compound  system  method  remark  result
protonolysis channel of the gas-phase ReCl₅ + (CH₃)₂NNH₂ reaction leading to Re(CH₃N(CH₃)NH)Cl₄ + HCl  -  r²SCAN-D4//ωB97X-D3(BJ)  the same calculation in ωB97M-V missed its lab check on activation energies; strong spin-orbit coupling is left out  Δ‡H at 298 K (triplet PES, referenced to separated reactants) -71.6 kJ mol⁻¹
the gas-phase protolysis SiH3N(CH3)2 + CH3CH2OH → SiH2(N(CH3)2)(OCH2CH3) + H2  -  PW6B95-D3(BJ)//ωB97X-D3(BJ)  the same calculation in ωB97M-V missed its lab check on activation energies  enthalpy of activation at 298 K (singlet pathway, from separated reactants) 106.2 kJ mol⁻¹
homogeneous gas-phase protolytic reaction between BCl₃ and HBr producing BBrCl₂ and HCl  -  PW6B95-D3(BJ)//ωB97X-D3(BJ)  the same calculation in ωB97M-V missed its lab check on activation energies  enthalpy of activation at 298 K (singlet pathway, from separated reactants) 91.2 kJ mol⁻¹
gas-phase protolysis Ru(EtCp)(dmpd) + HCOOH → Ru(HCOO)(dmpd) + EtCpH  EtCpH: 1-ethylcyclopentadiene, dmpd: 2,4-dimethylpentadienyl  PBE0-D3(BJ)//ωB97X-D3(BJ)  the same calculation in ωB97M-V missed its lab check on activation energies; the saddle lies below the separated products  enthalpy of activation at 298 K (singlet pathway, from separated reactants) 151.5 kJ mol⁻¹
silylation channel of the gas-phase HfI₄ + SiHCl₃ reaction leading to Hf(SiCl₃)I₃ + HI  -  PBE0-D3(BJ)//ωB97X-D3(BJ)  not checked against measurements; the saddle lies below the separated products  enthalpy of activation at 298 K (singlet pathway, from separated reactants) 162.1 kJ mol⁻¹
abstraction Pt(CH₃)₂(CO)₂(g) + O(g) → Pt(CH₂)(CH₃)(CO)₂(g) + OH(g)  -  CCSD(T)//ωB97X-D3(BJ)  the same calculation in ωB97M-V missed its lab check on activation energies; its basis overbinds saddles with such heavy atoms, so the barrier is probably too low  Δ‡H at 298 K (triplet PES, referenced to separated reactants) 17.8 kJ mol⁻¹
homogeneous gas-phase protolytic reaction between MoO(CH₃O)Cl₃ and CH₃OH producing MoO(CH₃O)₂Cl₂ and HCl  -  PBE0-D3(BJ)//ωB97X-D3(BJ)  the same calculation in ωB97M-V missed its lab check on activation energies  enthalpy of activation at 298 K (singlet pathway, from separated reactants) -4.8 kJ mol⁻¹
the gas-phase abstraction Co(tmeda)Cl2 + OH → Co(CH3N(CH3)CH2CHN(CH3)CH3)Cl2 + H2O  tmeda: tetramethylethylenediamine  ωB97M-V//ωB97X-D3(BJ)  this method missed its lab check on activation energies; spin-contaminated; part of the path wasn't followed, so the barrier may be higher; a far lower saddle may exist  Δ‡H at 298 K (triplet PES, referenced to separated reactants) 4.7 kJ mol⁻¹
homogeneous gas-phase protolytic reaction between WF₃I₃ and HI producing WF₂I₄ and HF  -  ωB97M-V//ωB97X-D3(BJ)  this method missed its lab check on activation energies  enthalpy of activation at 298 K (singlet pathway, from separated reactants) 78.8 kJ mol⁻¹
the gas-phase abstraction Pt(MeCp)(CH3)3 + CF3 → Pt(MeCp)(CH2)(CH3)2 + CHF3  -  ωB97M-V//ωB97X-D3(BJ)  this method missed its lab check on activation energies  enthalpy of the doublet transition state relative to the separated reactants at 298 K 15.6 kJ mol⁻¹
homogeneous gas-phase protolytic reaction between Si(OCH₃)(OH)₃ and H₂O producing Si(OH)₄ and CH₃OH  -  CCSD(T)//ωB97X-D3(BJ)  the same calculation in ωB97M-V missed its lab check on activation energies  enthalpy of activation at 298 K (singlet pathway, from separated reactants) 79.4 kJ mol⁻¹
homogeneous gas-phase protolytic reaction between SiH₃F and H₂ producing SiH₄ and HF  -  ωB97M-V//ωB97X-D3(BJ)  this method missed its lab check on activation energies  enthalpy of activation at 298 K (singlet pathway, from separated reactants) 240.0 kJ mol⁻¹
homogeneous gas-phase protolytic reaction between WCl₆ and CH₃CH₂OH producing W(CH₃CH₂O)Cl₅ and HCl  -  r²SCAN-D4//ωB97X-D3(BJ) (ωB97X-V for some structures)  the same calculation in ωB97M-V missed its lab check on activation energies; part of the path wasn't followed, so the barrier may be higher  enthalpy of activation at 298 K (singlet pathway, from separated reactants) 54.3 kJ mol⁻¹
homogeneous gas-phase protolytic reaction between HfI₄ and HBr producing HfBrI₃ and HI  -  r²SCAN-D4//ωB97X-D3(BJ)  the same calculation in ωB97M-V missed its lab check on activation energies  enthalpy of activation at 298 K (singlet pathway, from separated reactants) 11.2 kJ mol⁻¹
oxidative addition of CH₃CH₂I at the Ir centre of Ir(Me-amd)(CO)₂ in the gas phase to yield Ir(Me-amd)(C₂H₅)I(CO)₂  Me-amd: N,N'-dimethylacetamidinate  r²SCAN-D4//ωB97X-D3(BJ)  the same calculation in ωB97M-V missed its lab check on activation energies; backside and radical paths weren't searched  enthalpy of activation at 298 K (singlet pathway, from separated reactants) 137.2 kJ mol⁻¹
homogeneous gas-phase protolytic reaction between WH(CH₃)₅ and H₂ producing WH₂(CH₃)₄ and CH₄  -  ωB97M-V//ωB97X-D3(BJ)  this method missed its lab check on activation energies  enthalpy of activation at 298 K (singlet pathway, from separated reactants) 27.5 kJ mol⁻¹